Calculated properties

SrZnSn₂ (space group Cmcm, no. 63) | AM05 (remark: doubtful: it includes the strain energy of another functional's geometry) | ΔE_f -0.39 eV per atom
Gd₂NiZn₃ (space group Pmm2, no. 25), +1.5% uniaxial strain along [010] | PBEsol | density of states N(E) averaged over approximately E_F ± 0.2 eV 0.786 states/eV per atom | spin polarisation in the vicinity of the Fermi level 0.55 % | largest atomic spin magnetic moment 6.838 μ_B | strain energy 1.139 meV/atom | uniaxial stress σ (positive in tension) 1.464 GPa
Na₃Ba₃Sb₂Bi (space group P6̄2m, no. 189), at 3 GPa | PBEsol | m_e* 0.20 m_e
Ge₂Bi₂S₅, nanosheet | evGW0@PBEsol | computed smallest valence-to-conduction band gap at the same k-point 1.132 eV
Ba₂ZnAl (space group Imm2, no. 44) | PET-OMat-S (machine-learned potential) | volume per atom 33.3 Å^3/atom
In₂GaAs₃ (space group C2/m, no. 12), +2% biaxial strain in the (001) plane, other dimensions held | r2SCAN | density of states N(E) averaged over approximately E_F ± 0.4 eV 0.324 states/eV per atom | strain energy 8.218 meV/atom | mean biaxial stress (tension positive) 2.821 GPa
Sc₂FeZn₄Ge₂ (space group I4/mmm, no. 139), on the lattice of Sc2FeAl4Ge2 | r2SCAN | net spin moment 0.26 μB per atom
Zr₃Bi₂P (space group Cmcm, no. 63) | PET-OMAD-S (machine-learned potential) | ΔE_f -0.76 eV per atom